{"compound": "HfZr2VN4", "space_group": "Pmm2", "system": "NSP calculation", "method": "DFT-PBEsol", "remark": "doubtful: it includes the strain energy of another functional's geometry", "energy relative to the ferromagnetically initialized configuration [meV per V atom]": 20.46}